Formula	Space group	Method	Formation enthalpy [eV per atom]
Nb3Ag2O7F3	P21	r2SCAN+rVV10	-2.50